formula	method	remark	Ea relative to separately adsorbed reactants [eV]
reaction CH2C* + O* → CHC* + OH* on the Ir(211) surface	optB88-vdW//rev-vdW-DF2	the same calculation in rev-vdW-DF2 missed its lab check; a lower path, on which other bonds change too, may exist	1.70